First-principles data

Q: What does r²SCAN give for the (110) surface of Ti2Rh6B [Fm-3m]?
A: The E_surf is 2.6 J/m2.

Task: estimate the r²SCAN result for the (010) surface plane of HgWO4 (mercury tungstate) [C2/c].
Answer: E_surf 0.4 J/m2

Task: estimate the r²SCAN result for the (11-1) surface plane of Ca8NbO38Ta11 [P2] (remark: perhaps lowered by a distortion).
Answer: E_surf 1.0 J/m2

Task: estimate the r²SCAN result for the (230) surface plane of GaMg2N4Sb [Pc].
Answer: E_surf 1.6 J/m2